At the DFT-r2SCAN level, a Ti3V electrode on hafnium oxide (remark: a learned potential made the glass; this method failed a lab check: effective work function on HfO₂) shows an effective work function of 3.603 eV.